Q: What does HSE give for the Cs-Hg compound CsHg (Pm3̄m) (remark: doubtful)?
A: The total-energy difference E − E_P1̄ is 77.91 meV per atom.

Q: What does PET-OMat-S (machine-learned potential) give for NCl (Fm3̄m) (remark: doubtful: it includes the strain energy of another functional's geometry)?
A: The total-energy difference E − E_P1̄ is 2427 meV per atom.